PBEsol ΔSCF on r2SCAN geometries run on AlN (aluminum nitride), v_N center, charge -1, atom: N with 4 Al at 1.84 to 1.90 Å, 3.3 Å from the defect (remark: such values missed their lab check; the ground state's spin is unsure) finished: core-level N 1s binding-energy shift (relative to the perfect crystal) = -0.96 eV
PBEsol ΔSCF on r2SCAN+rVV10 geometries run on Si(100)(2×1) with 0.5 ML OH and 0.5 ML H paired on each dimer, with OH confined to one side of the row, N atom (in C6H19N3Sn; bonded to 2 C and Sn; one of 2 alike) of reacted Sn(NMe2)4 (split into C6H19N3Sn (with H from the slab, on Si) and C2H6N (on Si)), θ = 0.85 nm⁻² (remark: not checked against measurements; other products may be lower) finished: core-level N 1s binding-energy shift (relative to N bonded to 2 C and Sn in gaseous Sn(NMe2)4) = -0.69 eV
RPBE ΔSCF on r2SCAN+rVV10 geometries run on TiN(111), with a full layer of O in the places of the next N, and H on one O in three, N atom (in C6H19N2Si, which has no bond to the surface; bonded to H, 2 C and Si; donating an H bond to O) of reacted SiMe2(NMe2)2 (turned into C6H19N2Si (with H from the slab, with no bond to the surface)), coverage 1.08 per nm² (remark: not checked against measurements; an idealized termination; other products may be lower; the hole is probably overscreened in this small cell; a charge-transfer final state, so the main line may lie higher) finished: core-level N 1s binding-energy shift (relative to N bonded to 2 C and Si in gaseous SiMe2(NMe2)2, after adding the adsorbate-free surface's work function) = 1.67 eV
PBEsol ΔSCF on r2SCAN+rVV10 geometries run on OH-terminated α-cristobalite SiO2(101) bearing 4.9 single Si–OH groups per square nanometer, N atom (in Cl2H2NSi; bonded to 2 H and Si; accepting an H bond from O, donating an H bond to O) of the adsorbed product of the step O-SiCl3* + NH3 → O-SiCl2(NH2)* + HCl (earlier: SiCl4 binds at O-H and loses Cl as HCl), θ = 0.61 nm⁻² (remark: not checked against measurements; the product may have lower forms) finished: core-level N 1s binding-energy shift (relative to N bonded to 3 H in gaseous NH3) = -0.49 eV
RPBE ΔSCF on r2SCAN+rVV10 geometries run on clean Ru(0001), N atom (in C5H16NSi2; bonded to H and 2 Si, and to Ru of the surface) of reacted SiMe3(NHSiMe3) (split into C5H16NSi2 (on Ru) and CH3 (on Ru)), θ = 0.99 nm⁻² (remark: not checked against measurements; other products may be lower) finished: core-level N 1s binding-energy shift (relative to N bonded to H and 2 Si in gaseous SiMe3(NHSiMe3), after adding the adsorbate-free surface's work function) = -0.20 eV
r2SCAN ΔSCF on r2SCAN+rVV10 geometries run on Ir(111), with a quarter layer of O in fcc hollows (2×2), N atom (bonded to 2 C and Zr; N-C 1.37 to 1.45 Å, N-Zr 2.15 Å; one of 2 alike) of intact adsorbed ZrCp(NMe2)3, coverage 0.98 per nm² (remark: not checked against measurements) finished: core-level N 1s binding-energy shift (relative to N bonded to 2 C and Zr in gaseous ZrCp(NMe2)3, after adding the adsorbate-free surface's work function) = 0.14 eV, initial-state part of the N 1s shift (relative to N bonded to 2 C and Zr in gaseous ZrCp(NMe2)3, after adding the adsorbate-free surface's work function) = 2.43 eV, final-state (screening) part of the N 1s shift (relative to N bonded to 2 C and Zr in gaseous ZrCp(NMe2)3, after adding the adsorbate-free surface's work function) = -2.29 eV
PBEsol ΔSCF on r2SCAN geometries run on beta-silicon nitride, Si_i center, charge -2, atom: N with 3 Si at 1.67 to 1.79 Å, 2.9 Å from the defect (remark: such values missed their lab check) finished: core-level N 1s binding-energy shift (relative to the same site in the perfect crystal) = -2.14 eV, core-level N 1s binding-energy shift (relative to the mean over N's sites in the perfect crystal) = -2.04 eV
r2SCAN ΔSCF run on GaN (gallium(III) nitride), (Al_Ga–F_N) defect complex, charge +2, atom: N with 1 Al at 1.85 Å and 3 Ga at 1.96 to 1.98 Å, 1.8 Å from the defect (remark: such values missed their lab check) finished: core-level N 1s binding-energy shift (relative to the perfect crystal) = 0.73 eV, initial-state part of the N 1s shift (relative to the perfect crystal) = 0.58 eV, final-state (screening) part of the N 1s shift (relative to the perfect crystal) = 0.15 eV
r2SCAN ΔSCF on HSE06 geometries run on Al2O3 on GaN(0001), N atom (bonded to 4 Ga at 1.94 to 1.96 Å; 6.2 Å into the GaN from the interface at the N face (000-1) of GaN) in a stack (remark: atoms' shifts narrowly missed their lab check; one small model of the interface; the glass has partly ordered) finished: core-level N 1s binding-energy shift (relative to the mean line inside the GaN) = 0.00 eV
HSE06 ΔSCF on r2SCAN+rVV10 geometries run on clean α-Al2O3(0001), N atom (bonded to 2 C, and to Al of the surface) of intact adsorbed pyridine, θ = 0.73 nm⁻² (remark: not checked against measurements; less sure, as electrons probably drifted into a level that the hole pulls down) finished: core-level N 1s binding-energy shift (relative to N bonded to 2 C in gaseous pyridine) = 1.43 eV
HSE06 ΔSCF run on SiO2 on Si3N4 (model 2), N atom (bonded to 4 Si at 1.80 to 2.03 Å; 2.0 Å from the defect's centre; 5.5 Å into the amorphous Si3N4 from the interface) at a Si dangling bond (backed by three N) (charge +1; 6.4 Å into the amorphous Si3N4 from the interface) in a stack (remark: atoms' shifts narrowly missed their lab check; one small model of the interface) finished: core-level N 1s binding-energy shift (relative to the same atom without the defect) = 1.69 eV
PBEsol ΔSCF on r2SCAN geometries run on amorphous HfO2 layer between (001)-oriented TaN electrodes with an additional 4.8 oxygen atoms per square nanometre, N atom (bonded to 6 Ta at 2.17 to 2.30 Å; 3.1 Å from the defect's centre; 2.2 Å into the electrode from the electrode's outer plane) at an N vacancy (4.4 Å into the electrode from the electrode's outer plane) in a stack (remark: atoms' shifts narrowly missed their lab check; one small model of the interface; the stack has a lower, rebuilt form) finished: core-level N 1s binding-energy shift (relative to the same atom without the defect) = -0.16 eV, initial-state part of the N 1s shift (relative to the same atom without the defect) = -0.14 eV, final-state (screening) part of the N 1s shift (relative to the same atom without the defect) = -0.02 eV